When In4AlAs4Sb in R3m is calculated with HSE12, the computed minimum direct band gap is 0.756 eV. We ran r²SCANh on lead cadmium sulfide (PbCd3S4) in Cm and found that its computed minimum direct band gap is 2.779 eV. When Al3NAs2 in I-4m2 (uniaxial strain ∥ [110]: -0.75%) is calculated with HSE06, the computed minimum direct band gap is 0.925 eV. We ran DD-r²SCANH on scandium gallium aluminum nitride (Sc2GaAlN4) in C2/m (2 GPa) and found that its computed minimum direct band gap is 2.876 eV. When Ti2Rh2AsP in P-4m2 is calculated with DD-RSH-CAM, the computed minimum direct band gap is 1.509 eV. We ran r²SCAN+rVV10 on copper indium scandium oxide (Cu2InScO4) in C2/m (lattice parameters set to Cu2InAlO4 values) and found that its computed minimum direct band gap is 1.971 eV. When barium calcium oxide (Ba2CaO3) in Immm (lattice parameters set to Ba2SrO3 values) is calculated with WC, the computed minimum direct band gap is 2.149 eV. When GaAlB2N4 in R3m (+1% (0001) biaxial strain) is calculated with DSH, the computed minimum direct band gap is 5.730 eV. When AgAl3P2Te2 in P-4m2 (on the lattice of AgAl3As2Te2) is calculated with DSH, the computed minimum direct band gap is 1.892 eV. When sodium uranium oxide (Na2UO4) in I4/mmm is calculated with HSE06, the computed minimum direct band gap is 4.313 eV. We ran PBE0-1/3 on Mg2ZnN2 in I4/mmm and found that its computed minimum direct band gap is 2.717 eV. When zinc-blende SiGe (4.5 GPa) is calculated with PBEsol, the computed minimum direct band gap is 2.150 eV.